Computed values

compound, symmetry, case, functional, remark, a_iso(¹⁹F) [MHz], anisotropic hf coupling A_aniso of ¹⁹F (A∥ = A_iso + 2A_aniso) [MHz]
4H-silicon carbide, -, "F_C–B_Si pair, 4H polytype, charge +1, spin 1/2, on the hexagonal site of Si and the quasi-cubic site of C, about C1 symmetry, nucleus: F with 2 Si at 1.83 to 1.85 Å, part of the defect, 2.57 Å from the atom with the most spin", r2SCAN on HSE06 geometries, this charge is never the stable one; in a test radical the isotropic part was over 25% off the all-electron value, 1425, 53.3
HfSiO4, I41/amd, "F on O's site next to Ti on Hf's site, charge -1, spin 1, about Cs symmetry, nucleus: F with 1 Si at 1.65 Å and 1 Hf at 2.24 Å, part of the defect, 2.75 Å from the atom with the most spin", r2SCAN on HSE06 geometries, in a test radical the isotropic part was over 25% off the all-electron value, 181, 11.1
cubic yttrium oxide, -, "F_O–F_O pair, charge -1, spin 1/2, about C1 symmetry, nucleus: F with 4 Y at 2.33 to 2.42 Å, 1 F at 2.49 Å and 4 O at 2.58 to 2.65 Å, part of the defect, 4.5 Å from the atom with the most spin", HSE06, in a test radical the isotropic part was over 25% off the all-electron value, -0.01, 0.32